the cesium–hafnium neutral-atom pair in isolation (most stable electronic state found) was studied in scalar-relativistic r²SCAN, where its highest occupied orbital energy (1.5 Å apart) equals -3.33 eV, its highest occupied orbital energy (1.6 Å apart) equals -3.20 eV, its highest occupied orbital energy (1.8 Å apart) equals -3.22 eV, its highest occupied orbital energy (2 Å apart) equals -2.87 eV, its highest occupied orbital energy (2.2 Å apart) equals -2.72 eV and its highest occupied orbital energy (2.4 Å apart) equals -2.65 eV. Within scalar-relativistic r²SCAN, the iron–arsenic neutral-atom pair in isolation (most stable electronic state found) is found to have a highest occupied orbital energy (0.25 Å apart) of -3.65 eV, a highest occupied orbital energy (0.3 Å apart) of -4.63 eV, a highest occupied orbital energy (0.35 Å apart) of -2.01 eV, a highest occupied orbital energy (0.4 Å apart) of -2.71 eV, a highest occupied orbital energy (0.45 Å apart) of -2.45 eV and a highest occupied orbital energy (0.5 Å apart) of -2.23 eV. the helium–vanadium neutral-atom pair in isolation (most stable electronic state found) was studied in scalar-relativistic r²SCAN, where its highest occupied orbital energy (0.05 Å apart) equals -3.87 eV, its highest occupied orbital energy (0.07 Å apart) equals -3.51 eV, its highest occupied orbital energy (0.1 Å apart) equals -3.90 eV, its highest occupied orbital energy (0.125 Å apart) equals -3.59 eV, its highest occupied orbital energy (0.15 Å apart) equals -3.20 eV and its highest occupied orbital energy (0.2 Å apart) equals -2.74 eV. an isolated pair of neutral C and W atoms (lowest electronic state found) was studied in scalar-relativistic r²SCAN, where its highest occupied orbital energy (1.1 Å apart) equals -3.60 eV, its highest occupied orbital energy (1.2 Å apart) equals -4.52 eV, its highest occupied orbital energy (1.3 Å apart) equals -4.88 eV, its highest occupied orbital energy (1.4 Å apart) equals -5.15 eV and its highest occupied orbital energy (1.5 Å apart) equals -5.35 eV. the manganese–lutetium neutral-atom pair in isolation (most stable electronic state found) was studied in scalar-relativistic r²SCAN, where its highest occupied orbital energy (0.3 Å apart) equals -4.47 eV, its highest occupied orbital energy (0.35 Å apart) equals -4.74 eV, its highest occupied orbital energy (0.4 Å apart) equals -6.00 eV, its highest occupied orbital energy (0.45 Å apart) equals -5.53 eV, its highest occupied orbital energy (0.5 Å apart) equals -5.07 eV and its highest occupied orbital energy (0.6 Å apart) equals -4.56 eV. Within scalar-relativistic r²SCAN, the phosphorus–hafnium neutral-atom pair in isolation (most stable electronic state found) is found to have a highest occupied orbital energy (0.6 Å apart) of -4.47 eV, a highest occupied orbital energy (0.7 Å apart) of -4.83 eV, a highest occupied orbital energy (0.8 Å apart) of -4.35 eV, a highest occupied orbital energy (0.9 Å apart) of -3.25 eV, a highest occupied orbital energy (1 Å apart) of -4.26 eV and a highest occupied orbital energy (1.1 Å apart) of -3.79 eV. Within scalar-relativistic r²SCAN, the phosphorus–argon neutral-atom pair in isolation (most stable electronic state found) is found to have a highest occupied orbital energy (0.15 Å apart) of -3.55 eV, a highest occupied orbital energy (0.2 Å apart) of -2.53 eV, a highest occupied orbital energy (0.25 Å apart) of -2.34 eV, a highest occupied orbital energy (0.3 Å apart) of -2.26 eV, a highest occupied orbital energy (0.35 Å apart) of -4.50 eV and a highest occupied orbital energy (0.4 Å apart) of -7.40 eV. Within scalar-relativistic r²SCAN, the bromine–tantalum neutral-atom pair in isolation (most stable electronic state found) is found to have a highest occupied orbital energy (1.4 Å apart) of -4.08 eV, a highest occupied orbital energy (1.5 Å apart) of -3.77 eV, a highest occupied orbital energy (1.6 Å apart) of -3.64 eV, a highest occupied orbital energy (1.8 Å apart) of -3.68 eV, a highest occupied orbital energy (2 Å apart) of -3.41 eV and a highest occupied orbital energy (2.2 Å apart) of -3.80 eV. the selenium–tin neutral-atom pair in isolation (most stable electronic state found) was studied in scalar-relativistic r²SCAN, where its highest occupied orbital energy (1.3 Å apart) equals -4.35 eV, its highest occupied orbital energy (1.4 Å apart) equals -4.69 eV, its highest occupied orbital energy (1.5 Å apart) equals -5.02 eV, its highest occupied orbital energy (1.6 Å apart) equals -5.33 eV, its highest occupied orbital energy (1.8 Å apart) equals -5.86 eV and its highest occupied orbital energy (2 Å apart) equals -6.25 eV. an isolated pair of neutral In and Ba atoms (lowest electronic state found) was studied in scalar-relativistic r²SCAN, where its highest occupied orbital energy (0.35 Å apart) equals -2.75 eV, its highest occupied orbital energy (0.4 Å apart) equals -3.37 eV, its highest occupied orbital energy (0.45 Å apart) equals -5.93 eV, its highest occupied orbital energy (0.5 Å apart) equals -6.37 eV, its highest occupied orbital energy (0.6 Å apart) equals -5.05 eV and its highest occupied orbital energy (0.7 Å apart) equals -3.81 eV. an isolated pair of neutral N and Ga atoms (lowest electronic state found) was studied in scalar-relativistic r²SCAN, where its highest occupied orbital energy (0.9 Å apart) equals -7.80 eV, its highest occupied orbital energy (1 Å apart) equals -8.01 eV, its highest occupied orbital energy (1.1 Å apart) equals -7.76 eV, its highest occupied orbital energy (1.2 Å apart) equals -7.34 eV, its highest occupied orbital energy (1.3 Å apart) equals -6.97 eV and its highest occupied orbital energy (1.4 Å apart) equals -6.60 eV. Within scalar-relativistic r²SCAN, the hydrogen–barium neutral-atom pair in isolation (most stable electronic state found) is found to have a highest occupied orbital energy (0.05 Å apart) of -2.80 eV, a highest occupied orbital energy (0.07 Å apart) of -2.68 eV, a highest occupied orbital energy (0.1 Å apart) of -2.97 eV, a highest occupied orbital energy (0.125 Å apart) of -3.24 eV, a highest occupied orbital energy (0.15 Å apart) of -3.27 eV and a highest occupied orbital energy (0.2 Å apart) of -3.01 eV.